Calculated properties

| compound | symmetry | system | functional | remark | result |
|---|---|---|---|---|---|
| monoclinic Ga2O3 | - | defect pair of calcium at the gallium position and silicon at the gallium position | HSE06 hybrid DFT | shallow levels aren't counted | highest stable charge state 1 e; lowest charge at which the defect is stable 0 e |
| monoclinic ZrO2 | P21/c | defect pair of carbon at the oxygen position and scandium at the zirconium position | HSE06 hybrid DFT | shallow levels aren't counted | highest stable charge state 5 e; lowest charge at which the defect is stable -3 e |
| hexagonal GaN | - | defect pair of arsenic at the nitrogen position and cadmium at the gallium position | HSE06 hybrid DFT | As_N–Cd_Ga(+3) can rearrange into a lower defect; As_N–Cd_Ga can rearrange into a lower defect; shallow levels aren't counted | highest stable charge state 3 e |
| alpha-quartz SiO2 | P3221 | B on Si's site next to interstitial Cu | HSE06 hybrid DFT | shallow levels aren't counted | highest stable charge state 1 e |